Computed values

Crystal	Space group	Case	Functional	Result
TiHfN2	Pmmn, No. 59	(001)-plane biaxial strain: +1.5%	r²SCAN	calculated band gap 0.0 eV
As3Ga3N4Sb2	P3m1, No. 156	external pressure of 1 GPa	LDA	density of states within about 0.4 eV of the Fermi level 0.326 states/eV per atom